Computed values

r2SCAN on HSE06 geometries predicts that Ga on Zr's site next to interstitial F in monoclinic ZrO2 [P21/c] (charge -1, spin 1/2, about C1 symmetry, nucleus: Zr with 7 O at 2.09 to 2.29 Å and 1 F at 2.15 Å, 2.22 Å from the atom with the most spin) (remark: this charge is never the stable one; the isotropic part is numerically unsure by about 3 MHz; the isotropic part lacks core polarization; in a test radical the isotropic part was over 25% off the all-electron value) has a ⁹¹Zr isotropic hyperfine coupling constant of 11.1 MHz.